Computed values

With r²SCAN+rVV10, we obtain for Na2LiGa3I12 [I-4] a V/N of 42 Å^3/atom.